- O-terminated TiN(111) with 1 ML O on the sites of the next N layer and H on 1/3 of the O atoms, reaction C6H11O* + H* → C6H12O at a full inhibitor layer of 3-hexyne (bound by hexyne + H* → C6H11*; 3.1 per nm²), in-plane cell area 1.62 nm²: transition-state theory on rev-vdW-DF2//r2SCAN+rVV10 (remark: r2SCAN+rVV10 missed its lab check on layers' densities and losses; the loss may only thin the layer) common logarithm of the net per-site reaction rate in s⁻¹ at 150 °C, competition from other reactions ignored -7.0, common logarithm of the net per-site reaction rate in s⁻¹ at 250 °C, competition from other reactions ignored -2.3, common logarithm of the net per-site reaction rate in s⁻¹ at 350 °C, competition from other reactions ignored 0.3, common logarithm of the net per-site reaction rate in s⁻¹ at 450 °C, competition from other reactions ignored 2.1